First-principles data

## diffusive transport of sulfur along the Σ3[1$\bar{1}$0](111) symmetric tilt GB in rhodium (fcc)
PBEsol results
remark: the same calculation in r2SCAN missed its lab check
segregation energy from the energetically most favorable site in bulk rhodium (negative if exothermic): -0.10 eV